First-principles data

With r²SCAN+rVV10, we obtain for CoNi3Ge2Si2 in Pm a formation energy per atom of -0.35 eV/atom. Calculations on Fe2CoNi in P4/mmm with PBE yield a formation energy per atom of 0.01 eV/atom. Calculations on Zr2TiPdSi4 in Pm with r²SCAN yield a formation energy per atom of -0.67 eV/atom. With PW91, we obtain for ordered Li9Si3.5Ge0.5 in P3m1 a formation energy per atom of -0.28 eV/atom. Calculations on AgCuBr2 in R3m with PET-MAD-S 1.6 (machine-learned potential) yield a formation energy per atom of -0.45 eV/atom. When MgO (Fm-3m) is measured, the formation enthalpy is -601.7 kJ/mol, or -3.1181 eV/atom (periclase, 298 K, coarse crystals). Calculations on MgO with SevenNet-l3i5 (machine-learned potential) yield a formation energy per atom of -2.70 eV/atom. Calculations on a sheet of WMo2SnTe8 in Pm (1 layer) with PBE+D3(BJ) yield a formation energy per atom of 0.00 eV/atom. Calculations on NbTiGe2 in Cmmm with PBEsol (remark: doubtful: it includes the strain energy of another functional's geometry) yield a formation energy per atom of -0.41 eV/atom.